Calculations on tetragonal Rb2HfIBr5 (I4mm) (+2.25% shear deformation between [110] and [001]) with HSE06 yield a calculated electronic band gap of 3.78 eV.